crystal; symmetry; functional; result
orthorhombic Rh₂SiBi; Pmc2₁, No. 26; r²SCAN; "unscreened plasma energy of the conduction electrons 3.42 eV; unscreened plasma energy (minimum over polarisation directions) 2.50 eV; lowest volume plasmon energy Ep 19.00 eV; αs (opaque sample) 47 %; T_vis of a 10 nm film 22 %; energy width ΔE of the hyperbolic window 0.01 eV"
AuGe5Se4; I4/mmm; r²SCAN; "unscreened plasma energy of the conduction electrons 4.71 eV; unscreened plasma energy (minimum over polarisation directions) 4.45 eV; lowest volume plasmon energy Ep 7.79 eV; plasmonic figure of merit −ε′/ε″ at 633 nm 0.10; αs (opaque sample) 33 %; T_vis of a 10 nm film 9 %"
tetragonal Ti₅Rh₄Cu; P4/mmm, No. 123; r²SCAN; "unscreened plasma energy of the conduction electrons 4.29 eV; unscreened plasma energy (minimum over polarisation directions) 1.99 eV; lowest volume plasmon energy Ep 11.78 eV; αs (opaque sample) 43 %; T_vis of a 10 nm film 38 %; energy width ΔE of the hyperbolic window 0.00 eV"
rhombohedral Zr₂FeCo₃; R-3m, No. 166; r²SCAN; "unscreened plasma energy of the conduction electrons 3.19 eV; unscreened plasma energy (minimum over polarisation directions) 3.10 eV; lowest volume plasmon energy Ep 16.54 eV; αs (opaque sample) 39 %; T_vis of a 10 nm film 15 %; energy width ΔE of the hyperbolic window 0.00 eV"
orthorhombic SrCaSn₂; Pmc2₁, No. 26; r²SCAN; "unscreened plasma energy of the conduction electrons 2.05 eV; unscreened plasma energy (minimum over polarisation directions) 1.58 eV; lowest volume plasmon energy Ep 11.65 eV; αs (opaque sample) 58 %; T_vis of a 10 nm film 22 %; energy width ΔE of the hyperbolic window 0.00 eV"
Mg3Zr2NbN6; C2/m; r²SCAN; "unscreened plasma energy of the conduction electrons 3.13 eV; unscreened plasma energy (minimum over polarisation directions) 2.31 eV; lowest volume plasmon energy Ep 1.36 eV; energy width of the transparent range above the plasmon 1.24 eV; αs (opaque sample) 69 %; T_vis of a 10 nm film 83 %"
monoclinic BaNiGa; C2/m, No. 12; r2SCAN+rVV10; "unscreened plasma energy of the conduction electrons 1.91 eV; unscreened plasma energy (minimum over polarisation directions) 1.49 eV; lowest volume plasmon energy Ep 10.04 eV; plasmonic figure of merit −ε′/ε″ at 633 nm 0.23; αs (opaque sample) 46 %; T_vis of a 10 nm film 38 %"
orthorhombic Sc₃IrZn; Cmcm, No. 63; r²SCAN; "unscreened plasma energy of the conduction electrons 2.44 eV; unscreened plasma energy (minimum over polarisation directions) 1.81 eV; lowest volume plasmon energy Ep 13.34 eV; plasmonic figure of merit −ε′/ε″ at 633 nm 0.29; αs (opaque sample) 45 %; T_vis of a 10 nm film 41 %"